According to PBEsol, Nb4GaC2P (P-6m2) has a lowest optical phonon at the zone centre (negative if imaginary) of 106.8 cm⁻¹.

According to HSE06, Ru3Ga (P63/mmc) has a theoretical band gap of 0.00 eV.

At the r2SCAN level, BaRh2Zn (11-20) (R-3m) (11.1 Å film) shows a surface energy of 1.14 J/m².

At the HSE06 level, a gallium-for-aluminum substitution (Ga_{Al}) in Pt2PdAl (Fmmm) (1 in 8) shows a substitution energy of 0.88 eV.

At the PBEsol level, Co2AgCu3 (P3m1) shows a bulk modulus of 171 GPa.

According to r²SCAN+SOC, Sc2InS (11-20) (R3m) (7.0 Å film) has a theoretical band gap of 0.00 eV.

According to PBEsol, ZrIrP (10-10) (P-62m) (16.6 Å film) (remark: doubtful: the cell's symmetry or starting geometry may have kept it from a lower structure) has a work function of 3.54 eV.

According to optB88-vdW, a neutral La vacancy (14-fold site) in La3Pd (Cmcm) (24-atom cell, Pd-rich) (remark: doubtful: it includes the strain energy of another functional's geometry) has a defect formation energy of 1.22 eV.

At the PET-OMat-S+D3(BJ) (machine-learned potential) level, a neutral vacant selenium site (Va_{Se}) in ordered In0.5Ga0.5Se0.25Te0.75 (P3m1) (32-atom cell, from the pure elements) shows a defect formation energy of 2.47 eV.

At the MACE-MPA-0 (machine-learned potential) level, orthorhombic LaTiO3 (100) (Pnma) (8.4 Å film) shows a surface energy of 1.00 J/m².

At the vdW-DF2 level, the (110) surface of Y3Ru2Ni (P4/mmm) (9.5 Å film) (remark: doubtful: it includes the strain energy of another functional's geometry) shows a surface energy of 1.44 J/m².

At the PBEsol level, As substituting for Bi in Ca5Bi3 (P63/mcm) (1 in 12) shows a density of states within about 0.4 eV of the Fermi level of 0.319 states/eV per atom.

According to HSE06, a niobium-for-silver substitution (Nb_{Ag}) (site 1 of 2) in Ag3PS4 (Pmn21) (1 in 12) has a substitution energy of 0.79 eV.

At the SG4 level, a sheet of Hf3Ta2S2Se8 (Cm) (1 layer) shows a work function of 5.12 eV.

According to r²SCAN+rVV10+SOC, a mercury-for-aluminum substitution (Hg_{Al}) in Ni4Cu3Al (Pmm2) (1 in 4) has a density of states within about 0.4 eV of the Fermi level of 0.806 states/eV per atom.

According to r2SCAN, ordered PbSe0.5Te0.5 (Pmn21) has an energy of formation of -0.58 eV per atom.

At the r2SCAN level, the (11-20) surface of BaHfAu2Ga2 (P-6m2) (4.4 Å film) shows a density of states within about 0.2 eV of the Fermi level of 0.638 states/eV per atom.

At the PBEsol level, a neutral interstitial boron atom (B_{i}) in YPd2Sb (P63/mmc) (32-atom cell, from the pure elements) (remark: doubtful) shows a defect formation energy of 1.54 eV.

At the LAK level, a cobalt-for-molybdenum substitution (Co_{Mo}) in 2H-MoS2 (P63/mmc) (1 in 8) shows a net spin moment of the cell of 3 μB and a largest spin moment on one atom of 1.960 μB.

At the rev-vdW-DF2 level, a neutral Sn vacancy (site 1 of 3) in La2Pd3IrSn4 (P-4m2) (30-atom cell) (remark: doubtful: the cell's symmetry or starting geometry may have kept it from a lower structure) shows a density of states within about 0.4 eV of the Fermi level of 0.659 states/eV per atom.

At the r2SCAN level, a neutral interstitial nitrogen atom (N_{i}) in YRuAl11 (P-1) (26-atom cell) shows a largest shift of a host atom of 0.054 Å.

According to HSE12, Nb9Te16Se2 (P1) (close pair) (remark: doubtful: it includes the strain energy of another functional's geometry) has an interaction energy of the pair (negative for attraction) of -0.073 eV.

At the LAK level, ordered Mg0.5Cd0.5Se (11-20) (R-3m) (3.9 Å film) (remark: doubtful: it includes the strain energy of another functional's geometry) shows a surface energy of 0.40 J/m².

According to LDA, B2PSb (11-20) (R3m) (6.9 Å film) has an electron affinity of 4.91 eV.